Computed values

| crystal | symmetry | system | method | remark | result |
|---|---|---|---|---|---|
| Ir | Fm-3m | free-standing 0.81 nm diameter [111] nanowire, 24 atoms per repeat | RPBE on rescaled r2SCAN geometries | this method missed its lab check on elements' work functions | work function 4.84 eV |
| Al(CH₃) adsorbed on Mo(110) | - | 1.12 nm² surface supercell | rev-vdW-DF2 | lies above a mixture of thinner and denser layers in rev-vdW-DF2 | work function (5.3 per nm²) 4.76 eV; mean Bader charge per adsorbate (5.3 per nm²) 0.45 e |
| H-adsorbed Ru(0001) (θ = 5.3 H/nm², initially adsorbate-free surface) | - | surface unit cell of 0.76 nm² | r2SCAN+rVV10 | this method missed its lab check on level shifts | work function 5.11 eV; change in work function from the unmodified surface 0.04 eV |
| MoSi₂ (moly disilicide) | I4/mmm, #139 | freestanding 1.17-nm-thick (001)-oriented thin film, 9-atomic-layer slab, Si-terminated on both sides, unrelaxed spacing of 1.29 Å to the subsurface Mo layer, ordered H adlayer of 9.7 atoms/nm² on the top surface | PBEsol on rescaled r2SCAN geometries | this method missed its lab check on elements' work functions | work function (mean of the top and bottom faces) 4.66 eV |
| initially bare Rh(100), after adsorbing 20.9 O per nm² | - | 1.15 nm² cell | r2SCAN+rVV10 | a rebuilt layer, which a real surface needn't reach; its electronic state is in doubt; r2SCAN+rVV10's magnetism here may be an artefact; this coverage is unstable against its neighbours, or a lower structure was missed; this method missed its lab check on level shifts | work function 6.82 eV; change in work function from the unmodified surface 1.62 eV |
| an adlayer of atomic Zn on Cu(111) | - | 0.9 nm² cell | rev-vdW-DF2 | - | work function (1.1 per nm²) 4.60 eV; mean Bader charge per adsorbate (1.1 per nm²) 0.19 e; work function (17.7 per nm²) 4.67 eV; mean Bader charge per adsorbate (17.7 per nm²) 0.05 e |
| an adlayer of (CH3)3CN on Si-terminated tetragonal WSi2(112) | - | 1.66 nm² cell | rev-vdW-DF2 | - | work function (2.4 per nm²) 3.38 eV; mean Bader charge per adsorbate (2.4 per nm²) -1.46 e; work function (4.2 per nm²) 3.53 eV; mean Bader charge per adsorbate (4.2 per nm²) -1.40 e |